First-principles data

DD-PBE0 on HSE06 geometries run on monoclinic hafnium oxide in #14, copper–aluminum defect pair (Cu_i–Al_Hf), charge +1, spin 1/2, about C1 symmetry, nucleus: Cu with 5 O at 1.90 to 2.30 Å, 1 Al at 2.49 Å and 1 Hf at 2.69 Å, part of the defect and with the most spin finished: net spin on the atom (in its Voronoi cell) = 0.653 electrons